PBE+D3(BJ) predicts that NbW3S7Se (P3m1) (-1% uniaxial strain along [1-100]) has an average transverse strain of 0.166 %. PBE gives RbCa4AsO3 (P-6m2) (-1.6% uniaxial strain along [0001]) an average transverse strain of 0.163 %.